DFT results

At the r2SCANh level, trigonal BiGa₁₅N₁₆ (P3m1, trigonal) shows a calculated VBM–CBM gap of 1.38 eV.
At the hybrid DFT (HSE06) level, Ga27As26N (F-43m) shows a calculated VBM–CBM gap of 0.57 eV.
According to hybrid DFT (HSE06), cubic FeSi₃₁ (I4̄3m, cubic) has a calculated VBM–CBM gap of 1.15 eV.
According to hybrid DFT (HSE06), cubic Ga₂₇SbAs₂₆ (F4̄3m, cubic) has a calculated VBM–CBM gap of 1.27 eV.
According to hybrid DFT (HSE06), NaLuS2 (R-3m) has a calculated VBM–CBM gap of 3.30 eV.
According to DFT (r2SCAN), cubic TiSi₃₁ (I4̄3m, cubic) has a calculated VBM–CBM gap of 0.69 eV.
According to DFT (r2SCAN), tetragonal Sc₂Au₂Sn (P4/mbm, tetragonal) has a calculated VBM–CBM gap of 0.00 eV.
According to an optimally tuned hybrid with spin-orbit coupling, zinc-blende InP (F-43m) has a calculated VBM–CBM gap of 1.58 eV. Experiment gives it a band gap of 1.35 eV (300 K).
According to r2SCANh, Ga15SbN16 (P3m1) has a calculated VBM–CBM gap of 1.61 eV.